Task: estimate the PBE0 result for a neutral H interstitial (Hᵢ) in RbKAuSb in No. 40 (calculated in a cell of 32 atoms).
Answer: calculated energy of the lowest unoccupied state relative to the highest occupied state 1.179 eV, net spin magnetic moment per cell 1 Bohr magnetons and highest spin magnetic moment among all atomic sites 0.150 Bohr magnetons

Task: estimate the GGA-PBEsol result for a substitutional C impurity at the O site (CO) (next to 2 Ni and 1 W) in wolframite nickel tungstate (1 of 16 replaced) (remark: not the ground state).
Answer: calculated energy of the lowest unoccupied state relative to the highest occupied state 0.000 eV

Task: estimate the HSE06+D3(BJ) result for a neutral vacancy on the S sublattice (VS) (site 3 of 6) in HfZr₃S₆Se₂ in No. 1 (calculated in a cell of 24 atoms) (remark: doubtful: the moment doesn't fit the electron count, so bands are partly filled on this k-mesh).
Answer: calculated energy of the lowest unoccupied state relative to the highest occupied state 0.000 eV, net spin magnetic moment per cell 1 Bohr magnetons and highest spin magnetic moment among all atomic sites 0.099 Bohr magnetons

Task: estimate the r²SCAN result for a substitutional P impurity at the Ge site (PGe) (site 1 of 5) in Sn₅Ge₅Si₂ in No. 156 (1 of 15 replaced).
Answer: calculated energy of the lowest unoccupied state relative to the highest occupied state 0.000 eV

Task: estimate the SOGGA result for a neutral Al vacancy (site 1 of 3) in Ga4Al3N5P2 in Cm (28-atom cell).
Answer: calculated energy of the lowest unoccupied state relative to the highest occupied state 0.000 eV

Task: estimate the HSE result for RbScFeCl₆ in No. 149.
Answer: calculated energy of the lowest unoccupied state relative to the highest occupied state 3.727 eV and highest spin magnetic moment among all atomic sites 3.657 Bohr magnetons

Q: What does GGA-PBEsol give for a substitutional Si impurity at the B site (SiB) in Ga₅BAs₆ in No. 1 (1 of 4 replaced)?
A: The calculated energy of the lowest unoccupied state relative to the highest occupied state is 0.000 eV and the calculated width of the largest electronic gap close to E_F is 0.227 eV.

Task: estimate the HSE result for a substitutional Sb impurity at the N site (SbN) (site 2 of 4) in Ga₅AlN₄As₂ in No. 8 (1 of 12 replaced).
Answer: calculated energy of the lowest unoccupied state relative to the highest occupied state 0.000 eV

Q: What does rev-vdW-DF2 give for As substituting for O in cubic antiperovskite Ca3GeO in Pm-3m (1 in 7)?
A: The calculated energy of the lowest unoccupied state relative to the highest occupied state is 0.000 eV.

Task: estimate the LDA result for Y₂CS in No. 194.
Answer: calculated energy of the lowest unoccupied state relative to the highest occupied state 0.000 eV

Q: What does rev-vdW-DF2 give for a substitutional Pb impurity at the In site (PbIn) (next to 4 P) in In₂Ga₂P₃As in No. 8 (1 of 8 replaced)?
A: The calculated energy of the lowest unoccupied state relative to the highest occupied state is 0.000 eV.

Task: estimate the HSE result for a substitutional Y impurity at the Ba site (YBa) (site 1 of 3) in hexagonal perovskite Ba₅Ta₄O₁₅ (1 of 5 replaced).
Answer: calculated energy of the lowest unoccupied state relative to the highest occupied state 0.000 eV

Task: estimate the DD-r2SCANH result for a substitutional Au impurity at the Si site (AuSi) in zinc metasilicate ilmenite (1 of 8 replaced).
Answer: calculated energy of the lowest unoccupied state relative to the highest occupied state 3.527 eV, net spin magnetic moment per cell 1 Bohr magnetons and highest spin magnetic moment among all atomic sites 0.398 Bohr magnetons

Task: estimate the r2SCAN+rVV10 result for Rh substituting for Sn in Sr2SnO4 in Cmce (1 in 4).
Answer: calculated energy of the lowest unoccupied state relative to the highest occupied state 0.322 eV

Task: estimate the LDA result for Bi substituting for Te (site 2 of 4) in BaCu6SeTe6 in P2 (1 in 12).
Answer: calculated energy of the lowest unoccupied state relative to the highest occupied state 0.000 eV

Q: What does HISS give for a neutral Nb-on-Fe antisite defect (NbFe) in Nb₂FePtSn₂ in No. 122 (calculated in a cell of 24 atoms) (remark: doubtful: the moment doesn't fit the electron count, so bands are partly filled on this k-mesh)?
A: The calculated energy of the lowest unoccupied state relative to the highest occupied state is 0.000 eV, the net spin magnetic moment per cell is 2.75 Bohr magnetons and the highest spin magnetic moment among all atomic sites is 2.419 Bohr magnetons.

Q: What does r2SCAN+rVV10 give for Ga substituting for Si (site 4 of 5) in Sn7Si5 in Pm (1 in 10)?
A: The calculated energy of the lowest unoccupied state relative to the highest occupied state is 0.000 eV.

Task: estimate the GGA-PBEsol result for Cd₃Hg₃SeTe₅ in No. 156.
Answer: calculated energy of the lowest unoccupied state relative to the highest occupied state 0.000 eV

Task: estimate the LDA result for NaAuS in No. 194.
Answer: calculated energy of the lowest unoccupied state relative to the highest occupied state 0.000 eV

Task: estimate the HSE result for a neutral vacancy on the Sn sublattice (VSn) (next to 1 Ge and 3 Sn) in Sn₃Ge₂Si₂ in No. 1 (calculated in a cell of 28 atoms).
Answer: calculated energy of the lowest unoccupied state relative to the highest occupied state 0.000 eV

Task: estimate the GGA-PBEsol result for S substituting for P (site 3 of 3) in In7P6As in Imm2 (1 in 12).
Answer: calculated energy of the lowest unoccupied state relative to the highest occupied state 0.000 eV

Q: What does r²SCAN give for YMnAlS4 in Imma (remark: not the ground state)?
A: The calculated energy of the lowest unoccupied state relative to the highest occupied state is 0.195 eV and the calculated width of the largest electronic gap close to E_F is 0.214 eV.

Task: estimate the HSE result for a neutral B vacancy (site 2 of 2) in Ga3B2P5 in R3m (30-atom cell).
Answer: calculated energy of the lowest unoccupied state relative to the highest occupied state 0.000 eV

Task: estimate the DD-PBE0 result for a neutral Tl-on-Fr antisite defect (TlFr) in Fr₂NaTlCl₆ in No. 225 (calculated in a cell of 40 atoms).
Answer: calculated energy of the lowest unoccupied state relative to the highest occupied state 4.505 eV